DFT results

amorphous InGaZnO4 of low density (4.75 g/cm³), O atom (bonded to 1 In, 1 Ga and 1 Zn at 1.81 to 2.14 Å), defect-free, quenched sample 8
functional: DFT (r2SCAN)
remark: such values missed their lab check; a learned potential made the glass
¹⁷O quadrupolar coupling constant C_Q: 5.22 MHz
EFG tensor asymmetry: 0.40